DFT results

| Formula | Case | Functional | Remark | ¹⁷O C_Q [MHz] |
|---|---|---|---|---|
| amorphous InGaZnO<sub>4</sub> | O atom (bonded to 1 In, 1 Ga and 1 Zn; 2.87 Å from the defect) at an O vacancy holding one H (charge -1; as H on metal; the missing O was bonded to 3 In and 1 Ga; nearest metals In at 1.6 Å, In at 1.8 Å, In at 2.2 Å, Zn at 3.5 Å and Ga at 3.6 Å) | LAK on r2SCAN geometries | such values missed their lab check; a learned potential made the glass; metals trap two of the electrons, and in HSE06 such forms are almost never as stable as charge +1 | 3.53 |